Simulation summary

MgPb$_{2}$Sn$_{2}$Se$_{5}$ (R3m, no. 160) / r2SCAN+rVV10+SOC / volume: 26.4 Å³/atom
CuNb$_{2}$S$_{5}$O (P1, no. 1), +4.5% uniaxial strain along [010], other dimensions held / PET-OMAD-S (machine-learned potential) / lowest optical phonon at the zone centre (negative if imaginary): 89.54 cm⁻¹
HfPt$_{2}$Au (I4/mmm, no. 139), -0.5% biaxial strain in the (001) plane / r2SCAN meta-GGA / density of states within about 0.2 eV of the Fermi level: 0.280 states/eV per atom / mean Fermi velocity: 7.090 10⁵ m/s / energy relative to the unstrained cell: 0.745 meV/atom / mean in-plane stress, positive in tension: -1.398 GPa
SnO (Pmn2$_{1}$, no. 31), -2% biaxial strain in the (001) plane / r2SCAN+rVV10 / energy relative to the unstrained cell: 2.655 meV/atom / mean in-plane stress, positive in tension: -1.130 GPa
NaLi2Bi (Immm) / PBEsol+SOC / volume: 20.9 Å³/atom
TaWMo$_{2}$C$_{4}$ (Pmm2, no. 25) / HSE12s+SOC / calculated band gap: 0.00 eV
Y$_{2}$AsO$_{2}$ (I4/mmm, no. 139) / DFT (PBEsol) / volume: 17.7 Å³/atom
Ga$_{2}$MoWO$_{8}$F$_{2}$ (P$\bar{4}$m2, no. 115), +1.6% uniaxial strain along [100], other dimensions held / rev-vdW-DF2 / calculated smallest direct gap: 3.308 eV